{"formula": "tetragonal CrFe₂Co", "sg": "I4̄m2, tetragonal", "case": "lattice fixed to that of CrFe₂Rh", "xc": "PBEsol+DMFT", "theoretical band-gap energy [eV]": 0.00}